[rSCAN] TaIrGe (P-6m2): N(E) within ~0.2 eV of E_F = 0.238 states/eV per atom